Simulation summary

SrHOF (space group P6_3mc, hexagonal)
functional: HSE06
ΔHf: -2.67 eV/atom

Hf2N2BrI (space group Pmm2)
functional: HSE06+D3(BJ)
calculated energy band gap: 2.73 eV

CaPAsO6 (space group P312, trigonal)
functional: HSE06
crystallographic density Dx: 4.150 g/cc
nearest-neighbor distance averaged over all atoms: 1.793 angstrom
a: 4.681 angstrom
unit-cell parameter c: 5.103 angstrom
mean bond length between the P site and its 6 nearest neighbours: 1.706 angstrom

Mn8CrW3 (space group P3m1, trigonal)
functional: GGA-PBEsol
volume: 11.7 Å³/atom